Simulation summary

1. SnTiBa2O6 (P4/mmm): DFT-PBE mean atomic volume 13.8 A^3/atom
2. MoTaN2 (P-3m1): SevenNet-l3i5 (machine-learned potential) mean atomic volume 10.9 A^3/atom